When Pb2CdS2Se [P3m1] is calculated with hybrid DFT (HSE06), the E_form is -0.58 eV per atom.
We ran SCAN on Mg2Ti2Pd [I4/mmm] and found that its DOS near EF (about ±0.2 eV) is 1.112 states/eV per atom.
When MoCo [Pmma] is calculated with DFT (LDA), the DOS near EF (about ±0.2 eV) is 0.892 states/eV per atom and the average Fermi velocity is 3.911 10⁵ m/s.
When WSTe [R3m] (+2% biaxial strain in the (0001) plane, other dimensions held) is calculated with HISS, the theoretical minimum vertical band gap is 1.809 eV.
We ran hybrid DFT (HSE06) on B3PAsSb [Cm] (-0.8% [100] uniaxial strain) and found that its theoretical minimum vertical band gap is 1.732 eV.
When Hg6S3Se2Te [P31m] is calculated with DFT (r2SCAN), the mean atomic volume is 28.7 Å³ per atom.
We ran DFT (LDA) on HgCd2S2Se [R3m] and found that its lowest optical-branch frequency at the BZ center (negative for an imaginary mode) is 25.51 cm-1.
We ran SevenNet-l3i5 (machine-learned potential) on ordered In0.25Al0.75Sb [Pmm2] and found that its lowest optical-branch frequency at the BZ center (negative for an imaginary mode) is 39.55 cm-1.